DFT results

Formula  Space group  System  Theory  Remark  Result
Ge  Fd-3m  recoiling Ge atom, bonded to 4 Ge, 144-atom cell at 0 K, kicked along [-0.04 -0.73 1], 35° from pointing at a bonded neighbour, on a line that passes 0.6 Å from the Ge atom 4.0 Å ahead, one trajectory after a recoil of 51.4 eV  r2SCAN molecular dynamics  -  distance of the primary knock-on atom (PKA) from its initial position at 59.18 fs 3.88 Å; distance of the primary knock-on atom (PKA) from its initial position at 88.95 fs 4.57 Å; distance of the primary knock-on atom (PKA) from its initial position at 134.08 fs 5.54 Å; distance of the primary knock-on atom (PKA) from its initial position at 201.88 fs 5.53 Å; distance of the primary knock-on atom (PKA) from its initial position at 298.81 fs 5.27 Å; distance of the primary knock-on atom (PKA) from its initial position at 446.33 fs 4.57 Å
clean Si(001)-2×1  -  reaction Pb (adatom) + Si (top layer) → Pb (top layer) + Si (adatom) (an adatom's exchange into the top layer), 2.36 nm² cell  RPBE//r2SCAN+rVV10  not checked against measurements  energy of the products relative to the reactants 0.39 eV
gaseous MoO(OH)⁺  -  triplet, cation of: hydroxooxomolybdenum  ωB97X-D3(BJ)  -  ω_1 (harmonic, 6 modes in ascending order) 172 cm^-1; ω_2 (harmonic, 6 modes in ascending order) 484 cm^-1; ω_3 (harmonic, 6 modes in ascending order) 542 cm^-1; ω_4 (harmonic, 6 modes in ascending order) 806 cm^-1; ω_5 (harmonic, 6 modes in ascending order) 1151 cm^-1; ω_6 (harmonic, 6 modes in ascending order) 3846 cm^-1
O-site Cl dopant in a-InGaZnO4 (270 K/ps quench)  -  at the oxygen position bound to zinc at 1.89, 1.95 and 2.10 Å and to indium at 2.17 Å before defect formation  HSE06 (relaxed in HSE06)  a learned potential made the glass; not checked against measurements; one site in one model; includes a lasting rearrangement of the glass  reaction energy ΔE for V_O (charge 0) + ½Cl2 → filled site (charge +1) with E_F at the conduction band minimum (negative if favourable) -2.39 eV; reaction energy ΔE for V_O (charge +2) + ½Cl2 → filled site (charge +1) with E_F at the conduction band minimum (negative if favourable) -3.10 eV
amorphous SiO2 surface bearing 4.1 OH groups per nm²  -  reaction O-H* + Hf(MeCp)2Me(OMe) → O-Hf(MeCp)2(OMe)* + CH4 (Hf(MeCp)2Me(OMe) = methoxo(methyl)bis(methylcyclopentadienyl)hafnium) at a full inhibitor layer of trimethoxy(propyl)silane (bound by Si(nPr)(OMe)3 + H* → SiC5H13O2* + CH4O; 2.8 per nm²), less one molecule per cell,, 1.45 nm² surface unit cell  r2SCAN+rVV10  an unconfirmed saddle; one patch of a glass that a learned potential made; the slab has a lower form  partial charge of the reacting O atom at the transition state from Bader analysis -1.52 e; partial charge of the reacting H atom at the transition state from Bader analysis 0.42 e; partial charge of the reacting Hf atom at the transition state from Bader analysis 2.33 e; partial charge of the reacting C atom at the transition state from Bader analysis -0.47 e
otherwise H-covered Si(110)  -  band of the bend of SiH bonded to three Si (4 modes per cell) at the reacting site before the step Cl* + H* → HCl(g) (at two bonded surface atoms (Si-Cl and Ge-H)), 1.3 nm² cell  rev-vdW-DF2  not checked against measurements  infrared intensity per cell for polarization perpendicular to the surface 1.9 km/mol
gas-phase dissociative ionization e⁻ + Co(allyl)(CO)3 → Co(CO)3 + allyl⁺ + 2 e⁻  -  -  PBE0-D3(BJ)//ωB97X-D3(BJ)  not checked against measurements; the double hybrid and the other functionals disagree  thermochemical threshold at 0 K 10.25 eV
orthorhombic lutetium monosilicide (LuSi)  Cmcm  Si_i  r²SCAN  -  Ω_rel (supercell size: 192 sites) 18.8 Å3; d_min(defect–Si) 2.37 Å; Q_Bader(Si), defect atom -1.10 e